DFT results

HSE06 run on FeRbTe₂ (space group I4̄m2) finished: average volume per atom = 34.4 Å3/atom
r²SCAN+D4 run on HClO (space group P2₁2₁2₁) finished: average volume per atom = 18.9 Å3/atom